DFT results

Q: What does r²SCAN+SOC give for a substitutional Eu impurity at the Ga site (Eu(Ga)) in rock-salt GaN [Fm-3m] (1 in 27)?
A: The M_tot per cell is 5.979 Bohr magnetons, the highest spin magnetic moment among all atomic sites is 5.954 Bohr magnetons and the maximum magnitude of the site-projected orbital moment is 0.669 Bohr magnetons.